formula; system; method; remark; result
germanium (100) surface in the 2×1 reconstruction with one chlorine atom at each end of every dimer; etch step (*Ge)2(*GeCl)GeCl + NH3(g) → (*Ge)2(*GeCl)Ge(NH2) + HCl(g) (NH3 replacing Cl), 1.28 nm² supercell; r2SCAN+rVV10; its k-points omit Γ, so the gap may be too wide; "E_HOMO − E_vac of the slab before reaction -6.41 eV; E_LUMO (slab, before reaction, vs. vacuum) -5.10 eV; highest occupied eigenvalue of the reacted slab, referenced to the vacuum level, with no gas-phase products present -6.15 eV; slab LUMO energy vs. vacuum after reaction, with any gas-phase product removed -4.81 eV"
(101)-oriented alpha-cristobalite SiO2 with a silanol number of 4.9 OH/nm2 (all single silanols); "reaction O-AlEt2* + H → O-AlEt(CH2CH2)* + H2 (hydrogen abstraction by a radical; following O-H* + AlEt3 → O-AlEt2* + C2H6; the grafted Al is bonded to one O and one OH of the surface), 1.63 nm² surface cell"; r2SCAN+rVV10; -; "E_HOMO (slab, vs. vacuum, after reaction, any gas product removed) -4.17 eV; energy of the slab's lowest unoccupied state relative to the vacuum level after reaction and removal of any gas-phase product -1.72 eV; reaction-induced change in the cell's outward surface dipole, with any gaseous byproduct removed, relative to the surface before the step -0.07 e Å"
initially bare HfO2(-111) (monoclinic phase) + 1.5 HBr/nm² adsorbed; surface unit cell of 1.31 nm²; HSE06//r2SCAN+rVV10; -; "highest occupied state of the slab relative to the vacuum level -7.27 eV; CBM of the slab vs. vacuum -2.12 eV"
fluorinated (10-10) facet of wurtzite-phase ZnO carrying 11.9 F per square nanometre; surface unit cell of 1.34 nm²; r2SCAN+rVV10; the surface is metastable, as it has a lower form; "highest occupied state of the slab relative to the vacuum level -7.93 eV; CBM of the slab vs. vacuum -6.14 eV"
H-terminated Si(111) (one H per surface Si atom); etch step (*Si)GeHCl2 → *SiH + GeCl2(g) (GeCl2 leaving), 1.15 nm² supercell; r2SCAN+rVV10; its k-points omit Γ, so the gap may be too wide; "E_HOMO − E_vac of the slab before reaction -5.54 eV; E_LUMO (slab, before reaction, vs. vacuum) -4.11 eV; highest occupied eigenvalue of the reacted slab, referenced to the vacuum level, with no gas-phase products present -5.05 eV"
initially bare anatase TiO2(101), after adsorbing 2.6 HF per nm²; 1.16 nm² cell; HSE06//r2SCAN+rVV10; -; "highest occupied state of the slab relative to the vacuum level -8.56 eV; CBM of the slab vs. vacuum -4.67 eV"
a-Si3N4 (NH2 areal density = 4.3 nm⁻², NH areal density = 4.3 nm⁻²); etch step (*N)3Si(NH2) + HF(g) + H2O(g) → (*N)2SiF(NH2) + *NH + H2O(g) (HF breaking the Si-N back bond, with H2O as the proton's relay), reacting Si initially has N nearest neighbors at 1.72, 1.75, 1.77 and 1.77 Å and loses its bond to the one at 1.77 Å, 1.16 nm² cell; r2SCAN+rVV10; "one patch of a glass that a learned potential made; one site of one small amorphous model; the surface is metastable, as it has a lower form"; "E_HOMO − E_vac of the slab before reaction -4.52 eV; E_LUMO (slab, before reaction, vs. vacuum) -0.78 eV"
a-Al2O3 with a surface OH coverage of 7.2 per nm²; full inhibitor layer of benzoic acid (bound by PhCOOH + OH* → C7H5O2* + H2O), 1.11 nm² supercell, coverage of 4.5 molecules/nm²; r2SCAN+rVV10; "one patch of a glass that a learned potential made; the slab has a lower form"; "slab HOMO energy vs. vacuum -4.90 eV; LUMO energy of the slab relative to the vacuum level -2.25 eV"
amorphous Si2N2O with 1.7 NH2, 3.4 OH and 3.4 NH per nm²; etch step (*NH)2(*O)SiF + HF(g) + NH3(g) → (*NH)(*O)SiF2 + *NH2 + NH3(g) (HF breaking the Si-N back bond, with NH3 as the proton's relay), at the Si that starts bonded to F at 1.59, O at 1.64, N at 1.69 and N at 1.71 Å, whose 1.71 Å bond breaks, 1.18 nm² cell; r2SCAN+rVV10; "one patch of a glass that a learned potential made; one site of one small amorphous model; the surface is metastable, as it has a lower form"; "E_HOMO − E_vac of the slab before reaction -5.53 eV; E_LUMO (slab, before reaction, vs. vacuum) -1.09 eV"
clean Si(001)-2×1, strained by −1.5% in its plane; neutral C atom on Si's site, 2.29 nm² cell; r2SCAN+rVV10; its k-points omit Γ, so the gap may be too wide; "highest occupied level of the slab (with C in the third atomic layer (between the dimer rows), relative to vacuum) -5.31 eV; lowest unoccupied level of the slab (with C in the third atomic layer (between the dimer rows), relative to vacuum) -4.71 eV; highest occupied level of the slab (with C in the third atomic layer (under a dimer row), relative to vacuum) -5.31 eV; lowest unoccupied level of the slab (with C in the third atomic layer (under a dimer row), relative to vacuum) -4.67 eV"
clean GaAs(110) surface after uptake of 5.9 Cl atoms/nm²; surface unit cell of 1.35 nm²; r2SCAN+rVV10; "a rebuilt layer, which a real surface needn't reach; this method missed its lab check on level shifts"; "highest occupied state of the slab relative to the vacuum level -6.56 eV; CBM of the slab vs. vacuum -5.29 eV"
Si0.5Ge0.5(100)-(2×1), with one Cl on each dimer atom; "etch step (*Ge)SiCl3 + HCl(g) → *GeH + SiCl4(g) (HCl breaking the last Si-Ge back bond; once the site has reacted with 2 HCl), at the Si that starts bonded to Cl at 2.03, Cl at 2.03, Cl at 2.04 and Ge at 2.43 Å, whose 2.43 Å bond breaks, 1.22 nm² cell"; r2SCAN+rVV10; "includes the strain of a crowded layer; its k-points omit Γ, so the gap may be too wide; one random arrangement of the alloy"; "E_HOMO − E_vac of the slab before reaction -6.27 eV; E_LUMO (slab, before reaction, vs. vacuum) -4.67 eV"